{"compound": "corundum-type Ga₂O₃", "system": "-1.2% equibiaxial strain in (10-10)", "method": "r2SCAN meta-GGA", "strain-induced change in total energy [meV/atom]": 3.637, "mean in-plane stress (negative in compression) [GPa]": -4.863}